Calculations on MoO2(C2H5)I adsorbed on Mo(110) with rev-vdW-DF2 yield a net Bader charge of the adsorbate of -2.18 e, a work function change upon adsorption at one adsorbate per 1.12 nm² of -0.89 eV and an upper end of the adsorbate's harmonic vibrational spectrum of 3043 cm^-1.